Calculated properties

non-crystalline In–Ga–Zn oxide with [In]:[Ga]:[Zn] = 1:3:6, O atom (bonded to 4 Zn; 3.35 Å from the defect) at an O vacancy holding one H (charge +1; as H on metal; the missing O was bonded to 1 Ga and 3 Zn; nearest metals Zn at 1.8 Å, Zn at 1.9 Å, Zn at 2.3 Å, Ga at 2.8 Å and Zn at 3.3 Å)
functional: DFT (r2SCAN)
remark: not checked against measurements; a learned potential made the glass; without the cell's charged background, about 0.2 eV higher per unit of positive charge; with the core hole its sign may differ
initial-state O 1s core-level shift (CLS) from the mean O binding energy in the defect-free film: 0.35 eV
O 1s binding energy shift in the initial-state approximation, relative to the same atom without the defect: 0.18 eV

amorphous AlOF (a-AlOF), reaction Al* + 3 F* + HCl(g) → Al vacancy + AlF2Cl(g) + HF(g) at a top Al atom (originally bonded to 4 F and 2 O), surface: rebuilt, cell area: 1.39 nm²
functional: ωB97M-V//r2SCAN+rVV10
remark: r2SCAN+rVV10 missed its lab check on which materials etch; one site of one small amorphous model
overall reaction energy per removed atom: 5.61 eV

pristine m-WO₃(001), ordered monolayer of the carboxylic acid C5H10O2 (R-COOH → RCOO* + H*, R = butyl, H* on a surface anion)
functional: BEEF-vdW on rev-vdW-DF2 geometries
remark: this kind of calculation missed its lab check; at one density or more, protons moved, so the layer isn't quite the equation's product
molecular surface concentration (1.84 or 3.69, whichever has the lower energy per molecule): 1.84 molecules/nm²

InGaZnO₄ (amorphous, 6.9 surface OH per nm²), Hf atom (in Cl2Hf; bonded to 2 Cl, and to 2 O of the surface) of the adsorbed product of the step O-H* + O-HfCl3* → (O)2HfCl2* + HCl (earlier: HfCl4 binds at O-H and loses Cl as HCl), adsorbed at a surface density of 0.86 × 10¹⁴ per cm²
functional: r2SCAN on r2SCAN+rVV10 geometries
remark: one small patch, and a learned potential made the glass; the surface is metastable, as it has a lower form; the product may have lower forms
Q_Bader of Hf (ground state): 2.40 e
q_Bader(Hf) with the core hole (hole charge included): 2.48 e
adsorbate Bader electron gain in the core-hole state (overstates charge transfer): 0.51